Calculated properties

Within r2SCAN+D3(BJ), ordered Cd0.2Hg0.8S (I-4) (remark: doubtful: it includes the strain energy of another functional's geometry) is found to have an enthalpy of formation of -0.35 eV atom⁻¹. Pt3Au12Ag (P4/mmm) was studied in r2SCAN+D3(BJ)-ATM, where its DOS near E_F (about ±0.4 eV) equals 0.325 states/eV per atom. The (001) face of CuWO4 (P21/c) (slab thickness = 10.5 Å) was studied in hybrid DFT (HSE06) (remark: not the ground state; doubtful: two programs disagree under PBEsol), where its calculated band gap equals 3.32 eV. In the lab, bulk CuWO4 (P-1) shows a band gap of 2.3 eV. Within DFT-PBEsol, Cs4Ac3YTe8 (C2/m) is found to have an enthalpy of formation of -1.44 eV atom⁻¹. Within DFT (r2SCAN), the (010) face of Fe4Pd3Ni (C2/m) (slab thickness = 4.1 Å) is found to have a work function Φ of 4.34 eV. Within DFT-PBEsol, neutral antisite Hf on the Sc sublattice in ScHfGa6 (P4/mmm) (32-atom supercell, elemental reference states) is found to have a defect formation enthalpy ΔH_f of 0.58 eV. ScHfPd6 (P4/mmm) was studied in DFT (LDA) (remark: doubtful: the average over energy may be far from the value at the Fermi level itself, and can even change the other way), where its DOS near E_F (about ±0.4 eV) equals 0.346 states/eV per atom. The (100) face of La4CoTe2 (I4/mmm) (slab thickness = 7.3 Å) was studied in DFT (r2SCAN), where its surface energy σ equals 0.58 J/m^2. ZrMoSi (Pnma) was studied in DFT (LDA) (remark: doubtful: it includes the strain energy of another functional's geometry), where its enthalpy of formation equals -0.76 eV atom⁻¹. Within DFT (r2SCAN), the (101) face of Cr3B2 (P4/mbm) (slab thickness = 6.3 Å) (remark: doubtful) is found to have a DOS near E_F (about ±0.2 eV) of 0.515 states/eV per atom, a spin polarisation in the vicinity of the Fermi level of -5.14 % and a max. atomic spin moment m_s of 2.708 μ_B. Within DFT (LDA), a P substitutional on Be in B3 BeSe (substitution level 1/27) (remark: doubtful: it includes the strain energy of another functional's geometry) is found to have an energy of substitution of 4.89 eV. A Br substitutional on I (next to 2 Mg and 1 Sr) in a sheet of SrMg2I6 (substitution level 1/18) was studied in SCAN (remark: doubtful: it includes the strain energy of another functional's geometry), where its energy of substitution equals -0.60 eV. Within DFT (LDA), K2ZnPo2 (Ibam) is found to have a calculated max. energy gap near E_F of 1.042 eV and a calculated energy gap between occupied and unoccupied states of 1.042 eV. Within MS0, the (100) surface of CaPdMnGe2 (I-4m2) (8.3 Å film) is found to have a DOS near E_F (about ±0.2 eV) of 0.540 states/eV per atom and a max. atomic spin moment m_s of 3.927 μ_B. A La substitutional on Y in Y2RuAgC (P4/mmm) (substitution level 1/12) was studied in DFT (r2SCAN), where its length of lattice vector a equals 5.022 angstrom, its lattice parameter c equals 3.874 angstrom, its ⟨d⟩ from the doped site to its 2 NNs equals 2.604 angstrom and its volume change per atom equals 1.372 %. A (101) film of SrNi2Ga2 (approximately 12 Å thick, indexed in the unit cell of the ordered structure) was studied in DFT-PBEsol, where its DOS near E_F (about ±0.2 eV) equals 0.571 states/eV per atom. The (100) face of ZrPt2Si2 (P4/nmm) (slab thickness = 3.9 Å) was studied in DFT-PBEsol, where its work function Φ equals 4.17 eV. Within PET-OMAD-S (machine-learned potential), Hf2Ga2Al (Fdd2) (remark: without LO-TO splitting) is found to have a top zone-centre optical mode of 351 1/cm. The (001) face of Zr2N2O (C2/m) (slab thickness = 12.2 Å) was studied in DFT-PBEsol, where its calculated lowest direct band-gap energy E_dir equals 2.034 eV. Within rVV10, Nb2MoReSe8 (Pmm2) is found to have a DOS near E_F (about ±0.4 eV) of 0.534 states/eV per atom. A Te substitutional on As in BaMn2PAs (I4mm) (substitution level 1/5) was studied in DFT (r2SCAN) (remark: doubtful: the cells may be in different spin or electronic states, so their differences needn't come from the stated change), where its DOS near E_F (about ±0.4 eV) equals 0.570 states/eV per atom. A neutral vacant Sb site in Zr4AlC2Sb (P-6m2) (32 atoms per supercell) was studied in MVS, where its DOS near E_F (about ±0.4 eV) equals 0.428 states/eV per atom. Within hybrid DFT (HSE06), a P substitutional on Ge in Rb2CdGe (Cmcm) (substitution level 1/8) is found to have a calculated max. energy gap near E_F of 0.448 eV and a calculated energy gap between occupied and unoccupied states of 0.000 eV. Within hybrid DFT (HSE06), La3BiS2 (P-3m1) (remark: doubtful: it includes the strain energy of another functional's geometry) is found to have an enthalpy of formation of -1.95 eV atom⁻¹.